Computed values

According to rev-vdW-DF2, an ordered monolayer of the thiol C18H38S (R-SH → RS* + ½ H2, R = octadecyl) on unmodified niobium (110) (surface density 5.21 molecules per nm², 2 in each cell) (remark: this kind of calculation missed its lab check; such tilts were far too large) has a mean tilt of the tails from the surface normal of 25.5 degrees. At the rev-vdW-DF2 level, an ordered monolayer of the phosphonic acid C6H2F5O3P (R-PO(OH)2 → RPO3H* + ½ H2, R = pentafluorophenyl) on unmodified rhodium (111) (surface density 3.22 molecules per nm², 2 in each cell) (remark: this kind of calculation missed its lab check; such tilts were far too large) shows a mean tilt of the tails from the surface normal of 4 degrees.